Calculated properties

- monoclinic Co₄Hf₃Ge₄ (space group C2/m), Ti-on-Hf substitution (Ti_Hf) (6-fold site), 1 in 9: HSE06 substitution energy 0.46 eV
- In₂MgAs₂, film, in (101̄0) orientation,, about 10 Å thick (on the ordered crystal's own axes), with Ga for the outermost In: r2SCAN (remark: doubtful) electronic DOS in a window of about ±0.2 eV centered on the Fermi energy 0.553 states/eV per atom